Calculations on monoclinic ordered BeCd₀.₅Zn₀.₅Se₂ [#8] with GGA-PBEsol yield a mean distance from Se to its 2 nearest neighbours of 2.270 Å.